First-principles data

MgCaO2 in R-3m, -2.4% biaxial strain in the (0001) plane by r2SCAN -> mean atomic volume 11.1 A^3/atom
C₃NbTaV₂ in R3m by PBEsol+DMFT -> computed band gap E_g 0.00 eV
BaCu₂P₂ in I4/mmm by HSE06 -> computed band gap E_g 0.00 eV
BGa₂P₃ in P3m1, uniaxial strain ε = +2.4% along [0001] by PBEsol -> total energy per atom referenced to zero strain 6.397 meV/atom, uniaxial stress σ (positive in tension) 5.138 GPa
Al₃CuIr in I4mm by MACE-MPA-0 (machine-learned potential) -> formation energy from the elements -0.40 eV atom⁻¹
Be2Cd2S3Se in P3m1 by PET-OMat-S (machine-learned potential) -> elastic constant C44 24.78 GPa, polycrystalline Poisson's ratio ν (Hill average) 0.316, longitudinal sound velocity v_l (polycrystalline) 4.728 km s⁻¹, polycrystalline shear wave velocity 2.454 km s⁻¹, elastic Debye temperature θ_D 297.9 K
Hf2GaC in R-3m by r2SCAN -> cell parameter a 3.279 Å, c-axis lattice parameter 20.78 Å, crystal density 11.30 g/cm^3, mean nearest-neighbour (NN) spacing 2.429 Å, minimum first-shell distance around Hf 2.269 Å, distance from hafnium to the furthest atom in its first coordination sphere 2.269 Å
Ag₂CuS₄Sb in I4̄ by HSE12 -> computed lowest direct band-gap energy E_dir 1.563 eV, harmonic average of the effective mass of holes over crystal directions 0.476 m_e